First-principles data

Q: What does vdW-DF-C09 give for a 2D sheet of WMoS2Te2 (Cm, monoclinic) (1 layer thick) (remark: doubtful)?
A: The ionization potential is 5.83 eV.

Q: What does DFT (r2SCAN) give for the (111) Te surface (Pm-3m, cubic) (7.3 Å thick film) (remark: doubtful)?
A: The D(E) averaged from about 0.2 eV below to about 0.2 eV above E_F is 0.755 states/eV per atom.